First-principles data

tetragonal MoZr2HfN4 (I4/mmm, tetragonal) by PBEsol -> volume 11.2 A^3/atom
tetragonal Mo2Si (I4/mmm, tetragonal) by LDA -> volume 14.0 A^3/atom
hexagonal NaKRbP (P63mc, hexagonal) by r2SCAN0 -> volume 31.9 A^3/atom
tetragonal Al4PAs2Sb (P-42m, tetragonal), +2.4% uniaxial strain along [110] by GAM -> volume 24.9 A^3/atom
hexagonal HgSrSi (P63/mmc, hexagonal), +2.4% uniaxial strain along [0001] by SOGGA -> volume 25.5 A^3/atom
SbGa3N2As2 (P3m1) by LDA -> volume 16.6 A^3/atom
LiNbO3-type SnZnO3 (R3c, rhombohedral), +2% biaxial strain in the (11-20) plane by PBEsol -> volume 11.5 A^3/atom
trigonal Ti3Sc2N4 (P-3m1, trigonal) by r²SCAN -> volume 11.2 A^3/atom